Computed values

* (101) surface of α-cristobalite SiO2 with a single-silanol density of 4.9 nm⁻², C atom (in C9H21HfO3; bonded to 3 H and C; one of 6 alike) of the adsorbed product of the step O-H* + Hf(OiPr)4 → O-Hf(OiPr)3* + iPrOH, adsorbed at a surface density of 0.61 × 10¹⁴ per cm²: HSE06 ΔSCF on r²SCAN+rVV10 geometries (remark: not checked against measurements; the product may have lower forms) core-level C 1s binding-energy shift (relative to C bonded to 3 H and C in gaseous Hf(OiPr)4) 0.06 eV